DFT results

DFT (r2SCAN) gives a Sc₂InGa₂N₅(010) slab [C2/m] (slab thickness = 9.0 Å) an E_surf of 1.0 J/m2. DFT (r2SCAN) gives Pd substituting for Ni in wolframite-type NiMoO4 [P2/c] (1 in 4) a largest local spin magnetic moment μ_spin of 1.637 μB. HISS predicts that a slab model of the (101) surface of Nb₅Ga₃ (ca. 11 Å thick) has a computed band gap E_g of 0.0 eV. DFT (LDA) predicts that a Ca₂BiSb(112̄0) slab [R3m] (slab thickness = 4.9 Å) has an electron affinity (EA) of 3.9 eV.